First-principles data

Compound; Case; Method; Remark; Core-level C 1s binding-energy shift (relative to C bonded to 2 H, N and C in gaseous Hf(NEtMe)4) [eV]
α-cristobalite SiO₂ (101) with silanol number αOH = 4.9 nm⁻² (single silanols); "C atom (in C8H21HfN2O2; bonded to 2 H, N and C; one of 2 alike) of the adsorbed product of the step O-Hf(NEtMe)3* + glycol → O-Hf(NEtMe)2(OCH2CH2OH)* + HNEtMe (earlier: Hf(NEtMe)4 binds at O-H and loses NEtMe as HNEtMe), 0.61 nm⁻² coverage"; PBEsol ΔSCF on r²SCAN+rVV10 geometries; "not checked against measurements; the product may have lower forms"; -0.01